Q: What does SevenNet-l3i5 (machine-learned potential) give for ScInGa2O6 (space group R3)?
A: The bulk modulus is 178 GPa.

Q: What does PET-OMAD-S (machine-learned potential) give for monoclinic InGa2AlSb4 (space group Cm, No. 8)?
A: The bulk modulus is 46 GPa.

Q: What does LDA give for trigonal InAlAsBi (space group P3m1, No. 156)?
A: The bulk modulus is 50 GPa.

Q: What does PET-OMAD-S (machine-learned potential) give for rhombohedral ordered In0.4Ga0.6P (space group R3m, No. 160)?
A: The bulk modulus is 71 GPa.

Task: estimate the SevenNet-0 (machine-learned potential) result for tetragonal Ce2CuS4 (space group I4/mmm, No. 139).
Answer: bulk modulus 85 GPa

Q: What does SevenNet-0 (machine-learned potential) give for SiO2 (space group P6222)?
A: The bulk modulus is 133 GPa.
When SiO2 (P6222) is measured, the bulk modulus is 54 GPa (high quartz, high-temperature phase).

Q: What does PET-OMat-S (machine-learned potential) give for monoclinic Ga3Al3Sb2N4 (space group Cm, No. 8)?
A: The bulk modulus is 111 GPa.

Q: What does PBE+D3(BJ) give for rhombohedral HgZnSeTe (space group R3m, No. 160)?
A: The bulk modulus is 46 GPa.

Q: What does PET-OMat-S (machine-learned potential) give for Mn2SiO4 (space group Fd-3m) (remark: not the ground state)?
A: The bulk modulus is 161 GPa.
In the lab, Mn2SiO4 (Pnma) shows a bulk modulus of 128 GPa (298 K, isothermal).

Task: estimate the MACE-MPA-0 (machine-learned potential) result for cubic TlCaCl3 (space group Pm-3m, No. 221) (constrained to the CsCaCl3 lattice).
Answer: bulk modulus 20 GPa

Q: What does PET-OMat-S (machine-learned potential) give for full-Heusler TaRu2Al?
A: The bulk modulus is 233 GPa.

Task: estimate the MACE-MPA-0 (machine-learned potential) result for HgO (space group R3m).
Answer: bulk modulus 82 GPa
In the lab, HgO (Pnma) shows a bulk modulus of 44 GPa.

Task: estimate the PET-OMat-S (machine-learned potential) result for w-BN (space group P63mc).
Answer: bulk modulus 360 GPa
Measurements on BN (P63mc) find a bulk modulus of 375 GPa (wurtzite).

Task: estimate the PBE result for SnSi2 (space group I-4m2).
Answer: bulk modulus 65 GPa

Q: What does MACE-MPA-0 (machine-learned potential) give for rhombohedral ordered Sn1.5Ge1.5P4 (space group R-3m, No. 166)?
A: The bulk modulus is 69 GPa.

Task: estimate the MACE-MPA-0 (machine-learned potential) result for orthorhombic TiSiO4 (space group Cmmm, No. 65) (constrained to the SnSiO4 lattice).
Answer: bulk modulus 144 GPa